Compound  Case  Theory  Bond distance of the new As-Ga bond in the product state [Å]  Bond distance of the new H-N bond in the product state [Å]
clean Ga-adatom GaN(000-1)-(2×2) surface  reaction AsH3(g) → AsH2* + H* (dissociative adsorption; AsH2 goes to the Ga adatom and H to the N rest atom) at an adatom and the nearest rest atom (bare Ga and bare N), 1.05 nm² cell  r2SCAN+rVV10  2.40  1.02